amorphous SiO2 with 4.1 OH per nm², gain peak (mostly the antisymmetric deformation of CH3 bonded to N) in the infrared difference spectrum (after less before, reacting groups only, field normal to the surface, 20 cm-1 line width) of the step O-H* + O-Hf(NEtMe)3* → (O)2Hf(NEtMe)2* + HNEtMe (earlier: Hf(NEtMe)4 binds at O-H and loses NEtMe as HNEtMe), 1.5 nm² cell | r2SCAN+rVV10 (remark: not checked against measurements; one small patch, and a learned potential made the glass; the product may have lower forms) | IR intensity gain per cell, expressed as a single line of equal peak height: 5.9 km/mol
clean Si(001)-2×1, gain peak (mostly the symmetric Ge-H stretch of GeH2 bonded to Ge) in the infrared difference spectrum (after less before, reacting groups only, field normal to the surface, 20 cm-1 line width) of the step Ge2H6(g) → Ge2H5* + H* (at neighbouring atoms of two dimers in one row (bare Si and bare Si)), 2.4 nm² cell | r2SCAN+rVV10 (remark: not checked against measurements; this method's intensities are noisy on Si and Ge, and weak ones by twofold or more; the product may have lower forms) | IR intensity gain per cell, expressed as a single line of equal peak height: 39 km/mol